the gas-phase ion-pair formation e⁻ + acac → CH3CCHC(O)CH3⁺ + O⁻ + e⁻ (parent molecule: the neutral radical of the acetylacetonato ligand) was studied in ωB97M-V//ωB97X-D3(BJ) (remark: not checked against measurements), where its thermochemical onset at 0 K equals 11.43 eV. the gas-phase dissociative electron attachment e⁻ + BMe2(OMe) → BMe(OMe) + CH3⁻ was studied in CCSD(T)//ωB97X-D3(BJ) (remark: not checked against measurements), where its thermochemical onset at 0 K equals 4.29 eV. Within B2GP-PLYP-D3(BJ)//ωB97X-D3(BJ), the gas-phase dissociative electron attachment e⁻ + Al(CF3)Cl → Al(CF3)⁻ + Cl (remark: not checked against measurements) is found to have a thermochemical onset at 0 K of 2.79 eV. the gas-phase dissociative electron attachment e⁻ + HfEtCl3 → HfCl3⁻ + C2H5 was studied in PBE0-D3(BJ)//ωB97X-D3(BJ) (remark: not checked against measurements), where its thermochemical onset at 0 K equals 1.90 eV. Within B2GP-PLYP-D3(BJ)//ωB97X-D3(BJ), Br atom elimination from HOBr upon gas-phase electron capture to leave the OH⁻ anion (remark: not checked against measurements) is found to have a thermochemical onset at 0 K of 0.24 eV. Within CCSD(T)//ωB97X-D3(BJ), the gas-phase electron-impact dissociative ionization e + CBr2I → CBr2⁺ + I + 2e (remark: not checked against measurements) is found to have a thermochemical onset at 0 K of 10.48 eV. Within PBE0-D3(BJ)//ωB97X-D3(BJ), the dissociation of an isolated GeCl3(NSi2H6) molecule into GeCl2(NSi2H6) and Cl⁻ upon capture of a free electron (remark: not checked against measurements) is found to have a thermochemical onset at 0 K of 0.32 eV. Within CCSD(T)//ωB97X-D3(BJ), the gas-phase dissociative electron attachment e⁻ + GaH2(NHtBu) → GaH2⁻ + NHtBu (remark: not checked against measurements) is found to have a thermochemical onset at 0 K of 2.65 eV. the gas-phase dissociative ionization e⁻ + RuHF2 → RuF2⁺ + H + 2 e⁻ was studied in ωB97M-V//ωB97X-D3(BJ) (remark: not checked against measurements), where its thermochemical onset at 0 K equals 12.60 eV. Within CCSD(T)//ωB97X-D3(BJ), the electron-induced dipolar dissociation of gaseous CFClBr into F⁻ and CClBr⁺ (remark: not checked against measurements) is found to have a thermochemical onset at 0 K of 9.78 eV. Within CCSD(T)//ωB97X-D3(BJ), the gas-phase ion-pair formation e⁻ + dmap → (CH3)2NCH2CHO⁺ + CH3⁻ + e⁻ (parent molecule: 1-dimethylamino-2-propoxyl radical) (remark: not checked against measurements) is found to have a thermochemical onset at 0 K of 8.24 eV. Within PBE0-D3(BJ)//ωB97X-D3(BJ), O atom elimination from Nb(O)H2 upon gas-phase electron capture to leave the NbH2⁻ anion (remark: not checked against measurements) is found to have a thermochemical onset at 0 K of 6.49 eV. the gas-phase ion-pair formation e⁻ + SiEt2Cl2 → SiEtCl2⁻ + C2H5⁺ + e⁻ was studied in CCSD(T)//ωB97X-D3(BJ) (remark: not checked against measurements), where its thermochemical onset at 0 K equals 9.71 eV. Within CCSD(T)//ωB97X-D3(BJ), the gas-phase dissociative electron attachment e⁻ + NHSiMe3 → (CH3)2SiNH + CH3⁻ (parent molecule: trimethylsilylaminyl radical) (remark: not checked against measurements) is found to have a thermochemical onset at 0 K of 1.69 eV. Within r²SCAN-D4//ωB97X-D3(BJ), the gas-phase electron-impact dissociative ionization LaS + e⁻ → La⁺ + S + 2e⁻ (remark: not checked against measurements; an atom's spin-orbit lowering may be too small) is found to have a thermochemical onset at 0 K of 11.24 eV. Within PBE0-D3(BJ)//ωB97X-D3(BJ), the gas-phase dissociative electron attachment e⁻ + tmeda → CH3NCH2CH2N(CH3)2⁻ + CH3 (parent molecule: tetramethylethylenediamine) (remark: not checked against measurements) is found to have a thermochemical onset at 0 K of 2.50 eV. Within ωB97M-V//ωB97X-D3(BJ), the gas-phase dissociative electron attachment e⁻ + SeEtF → SeF + C2H5⁻ (remark: not checked against measurements) is found to have a thermochemical onset at 0 K of 2.91 eV. gas-phase OH⁺ formation via e⁻ + SiCl(OH)2 → SiCl(OH) + OH⁺ + 2e⁻ was studied in CCSD(T)//ωB97X-D3(BJ) (remark: not checked against measurements), where its thermochemical onset at 0 K equals 16.35 eV. the appearance of O⁺ from gaseous HCOF under electron impact (co-products: CHF + 2 e⁻) was studied in CCSD(T)//ωB97X-D3(BJ) (remark: not checked against measurements), where its thermochemical onset at 0 K equals 21.41 eV. Within B2GP-PLYP-D3(BJ)//ωB97X-D3(BJ), the gas-phase dissociative electron attachment e⁻ + SnCl2(NHMe2) → SnCl(NHMe2) + Cl⁻ (remark: not checked against measurements) is found to have a thermochemical onset at 0 K of 0.64 eV. Within PBE0-D3(BJ)//ωB97X-D3(BJ), the gas-phase dissociative ionization e⁻ + SiMe2(NH2)2 → SiMe2(NH2)⁺ + NH2 + 2 e⁻ (remark: not checked against measurements) is found to have a thermochemical onset at 0 K of 10.21 eV. the gas-phase dissociative ionization e⁻ + CH2=C=O → CO + CH2⁺ + 2 e⁻ (parent molecule: ketene) was studied in CCSD(T)//ωB97X-D3(BJ), where its thermochemical onset at 0 K equals 13.60 eV. Within ωB97M-V//ωB97X-D3(BJ), the gas-phase dissociative electron attachment e⁻ + tBuF → CH3CFCH3⁻ + CH3 (parent molecule: tert-butyl fluoride) (remark: not checked against measurements) is found to have a thermochemical onset at 0 K of 3.67 eV. Within r²SCAN-D4//ωB97X-D3(BJ), the gas-phase dissociative ionization e⁻ + TiF4(C2H4) → TiF3(C2H4)⁺ + F + 2 e⁻ (remark: not checked against measurements) is found to have a thermochemical onset at 0 K of 13.10 eV. Within ωB97M-V//ωB97X-D3(BJ), the gas-phase dissociative ionization e⁻ + chd → C6H7 (SMILES [CH]1C=CC=CC1) + H⁺ + 2 e⁻ (parent molecule: 1,3-cyclohexadiene) is found to have a thermochemical onset at 0 K of 16.61 eV. gas-phase NH3⁺ formation via e⁻ + Ru(CO)2(NH3) → Ru(CO)2 + NH3⁺ + 2e⁻ was studied in r²SCAN-D4//ωB97X-D3(BJ) (remark: not checked against measurements), where its thermochemical onset at 0 K equals 11.39 eV. Within B2GP-PLYP-D3(BJ)//ωB97X-D3(BJ), the gas-phase dissociative ionization e⁻ + Rh(cod) → Rh⁺ + cod + 2 e⁻ (cod: 1,5-cyclooctadiene) (remark: not checked against measurements; an atom's spin-orbit lowering may be too small) is found to have a thermochemical onset at 0 K of 10.52 eV. Within ωB97M-V//ωB97X-D3(BJ), the dissociation of an isolated RuO2Br molecule into RuOBr and O⁻ upon capture of a free electron (remark: not checked against measurements; unsure, as CCSD(T) disagrees; a ground state's spin is unsure) is found to have a thermochemical onset at 0 K of 3.15 eV. Within r²SCAN-D4//ωB97X-D3(BJ), the gas-phase dissociative ionization e⁻ + TaCl5(SMe2) → TaCl5 + Me2S⁺ + 2 e⁻ (remark: not checked against measurements) is found to have a thermochemical onset at 0 K of 9.29 eV. Within r²SCAN-D4//ωB97X-D3(BJ), the gas-phase dissociative electron attachment e⁻ + ZrFCl2 → ZrCl2⁻ + F (remark: not checked against measurements) is found to have a thermochemical onset at 0 K of 5.50 eV. Within B2GP-PLYP-D3(BJ)//ωB97X-D3(BJ), the electron-induced dipolar dissociation of gaseous GaI3 into I⁻ and GaI2⁺ (remark: not checked against measurements) is found to have a thermochemical onset at 0 K of 7.21 eV. Within B2GP-PLYP-D3(BJ)//ωB97X-D3(BJ), the electron-induced dipolar dissociation of gaseous TaHCl into H⁻ and TaCl⁺ (remark: not checked against measurements; a ground state's spin is unsure) is found to have a thermochemical onset at 0 K of 9.74 eV.